Compound; Case; Method; Remark; q for all EF within the Ge band gap [e]
Ge dangling bond (backed by two Ge and one O) with P in place of the Ge near the interface of Al2O3 on Ge(001); interface 1 (Al2O3 on the upper Ge(001) face), 0.8 Å into the Ge; r2SCAN; "one site in one model; shallow levels aren't counted"; 0.00
Ge dangling bond with two Ge back bonds and one O back bond near the Ge(001)/GeO2 interface after F addition; at a depth of 0.8 Å in the Ge from interface 1; HISS; "one site in one model; shallow levels aren't counted; a lower structure may be missing"; 0.00